Computed values

- body-centered cubic yttrium, at p = 2 GPa: DFT (PBEsol) average DOS within approximately ±0.2 eV of the Fermi level 2.451 states/eV per atom, average Fermi velocity 2.807 10⁵ m/s, elastic modulus C11 17.90 GPa, elastic modulus C12 60.49 GPa, elastic modulus C44 21.26 GPa